- gas-phase dissociative electron attachment e⁻ + W(SiMe3)F5 → W(SiMe3)F4 + F⁻: PBE0-D3(BJ)//ωB97X-D3(BJ) (remark: not checked against measurements) thermochemical onset at 0 K 0.99 eV
- gas-phase dissociative ionization e⁻ + ZnMe(dmp) → ZnMe⁺ + dmp + 2 e⁻, dmp: 3-dimethylaminopropyl: ωB97M-V//ωB97X-D3(BJ) (remark: not checked against measurements) thermochemical onset at 0 K 10.60 eV
- the gas-phase ion-pair formation e⁻ + ReO(OMe) → Re(OMe)⁺ + O⁻ + e⁻: PBE0-D3(BJ)//ωB97X-D3(BJ) (remark: not checked against measurements) thermochemical onset at 0 K 12.68 eV
- gas-phase electron-impact dissociative ionization TaOCl + e⁻ → Cl⁺ + TaO + 2e⁻: PBE0-D3(BJ)//ωB97X-D3(BJ) (remark: not checked against measurements; a ground state's spin is unsure; lacks the spin-orbit correction) thermochemical onset at 0 K 17.61 eV